Computed values

Calculations on the reaction [C6H6O3P]* + Ru(tmm)(CO)3 → [C6H6O3P]Ru(tmm)(CO)2* + CO (Ru(tmm)(CO)3 = tricarbonyl(trimethylenemethane)ruthenium) at a full inhibitor layer of phenylphosphonic acid (bound by PhPO3H2 + OH* → PC6H6O3* + H2O; 3.4 per nm²) on amorphous SiO<sub>2</sub> with 4.1×10¹⁴ OH/cm² (cell footprint 1.45 nm²) with r²SCAN+rVV10 (remark: an unconfirmed saddle; one patch of a glass that a learned potential made; the slab has a lower form) yield a reacting Ru–O bond distance at the saddle point of 2.94 Å and a reacting Ru–C bond distance at the saddle point of 2.94 Å.